[r2SCAN meta-GGA] low-density non-crystalline InGaZnO4 (mass density 5.53 g/cm³), O atom (bonded to 1 In, 1 Ga and 2 Zn; 3.39 Å from the defect) at an O vacancy (charge 0; the missing O was bonded to 2 In and 1 Ga; nearest metals In at 1.5 Å, In at 2.0 Å, Ga at 2.9 Å, Ga at 3.2 Å and In at 3.2 Å) (remark: not checked against measurements; a learned potential made the glass; with the core hole its sign may differ): initial-state contribution to the O 1s binding energy shift from the average over O atoms in the defect-free film = -0.15 eV, initial-state chemical shift of the O 1s XPS binding energy from the same atom's defect-free value = -0.08 eV